Formula & Case & Theory & Remark & Lowest eigenvalue of the saddle-point elastic dipole tensor relative to the orientation-averaged ground state (positive for lattice expansion) [eV] & ΔP$_2$ (ΔP$_1$ ≤ ΔP$_2$ ≤ ΔP$_3$), principal values of the saddle-point elastic dipole minus the orientation-averaged ground-state dipole, positive = expansive [eV] & max. principal value of the migration dipole tensor, transition state minus orientational average of the ground state (> 0 for expansion) [eV] \\
\hline
cubic scandium(III) oxide & migration of the gold interstitial, path: the lowest for long-range travel, charge +1 & HSE06 hybrid DFT & a rival form or path lies close; not checked against measurements & -2.6 & 8.5 & 17.9 \\